DFT results

O-covered TiN(111) (1 ML O in the sites the next N layer would occupy), 1/3 of the O carrying H, MoO2Cl2 adsorbed on a full inhibitor layer of trimethoxy(propyl)silane (bound by Si(nPr)(OMe)3 + H* → SiC5H13O2* + CH4O; 1.8 per nm²), 1.62 nm² cell by r²SCAN+rVV10 (remark: the adsorbed precursor is ionized, so this holds only at about one per cell) → shortest distance from the molecule's O to an inhibitor's H 2.26 Å, vertical distance of the precursor's Mo above the undisturbed layer's highest heavy atom -1.3 Å, q<sub>Bader</sub> of the adsorbed molecule -0.50 e
amorphous SiO2 with 4.1 OH per nm², tris(acetylacetonato)ruthenium adsorbed on a full inhibitor layer of bis(dimethylamino)dimethylsilane (bound by SiMe2(NMe2)2 + H* → SiC4H12N* + C2H7N; 2.1 per nm²), 1.45 nm² cell by r²SCAN+rVV10 (remark: crowded by its periodic images; one patch of a glass that a learned potential made; the slab has a lower form) → shortest distance from the molecule's O to an inhibitor's H 2.24 Å, vertical distance of the precursor's Ru above the undisturbed layer's highest heavy atom 2.8 Å, q<sub>Bader</sub> of the adsorbed molecule -0.01 e
bare W(110), Mo(CO)6 adsorbed on a full inhibitor layer of bis(dimethylamino)dimethylsilane (bound by SiMe2(NMe2)2 → SiC4H12N* + C2H6N*; 1.3 per nm²), 1.48 nm² cell by r²SCAN+rVV10 (remark: it binds more strongly between the inhibitors) → shortest distance from the molecule's O to an inhibitor's H 2.59 Å, vertical distance of the precursor's Mo above the undisturbed layer's highest heavy atom 3.2 Å, q<sub>Bader</sub> of the adsorbed molecule -0.04 e
clean (110) facet of Mo, Mo(CO)6 adsorbed on a full inhibitor layer of 1-octanethiol (bound by OctSH → C8H17S* + ½ H2; 5.9 per nm²), 1.54 nm² cell by r²SCAN+rVV10 → shortest distance from the molecule's O to an inhibitor's H 2.61 Å, vertical distance of the precursor's Mo above the undisturbed layer's highest heavy atom 3.9 Å, q<sub>Bader</sub> of the adsorbed molecule -0.07 e
amorphous Si<sub>3</sub>N<sub>4</sub> with 4.3×10¹⁴ cm⁻² NH<sub>2</sub> and 4.3×10¹⁴ cm⁻² NH, Mo(CO)6 adsorbed on a full inhibitor layer of 2,2,6,6-tetramethyl-3,5-heptanedione (enol) (bound by Hthd + NH2* → C11H19O2* + NH3; 1.7 per nm²), 1.16 nm² cell by r²SCAN+rVV10 (remark: one patch of a glass that a learned potential made; the slab has a lower form) → shortest distance from the molecule's O to an inhibitor's H 2.45 Å, vertical distance of the precursor's Mo above the undisturbed layer's highest heavy atom 2.1 Å, q<sub>Bader</sub> of the adsorbed molecule -0.03 e
bare Cu(111), tricarbonyl(trimethylenemethane)ruthenium adsorbed on a full inhibitor layer of hexanethiol (bound by HexSH → C6H13S* + ½ H2; 6.1 per nm²), 1.48 nm² cell by r²SCAN+rVV10 → shortest distance from the molecule's O to an inhibitor's H 2.71 Å, vertical distance of the precursor's Ru above the undisturbed layer's highest heavy atom 4.0 Å, q<sub>Bader</sub> of the adsorbed molecule -0.01 e
amorphous Al<sub>2</sub>O<sub>3</sub> film surface with an areal OH density of 7.2/nm², Mo(CO)6 adsorbed on a full inhibitor layer of aniline (bound by aniline + OH* → C6H6N* + H2O; 4.5 per nm²), 1.11 nm² cell by r²SCAN+rVV10 (remark: one patch of a glass that a learned potential made; the slab has a lower form) → shortest distance from the molecule's O to an inhibitor's H 2.48 Å, vertical distance of the precursor's Mo above the undisturbed layer's highest heavy atom 3.4 Å, q<sub>Bader</sub> of the adsorbed molecule -0.02 e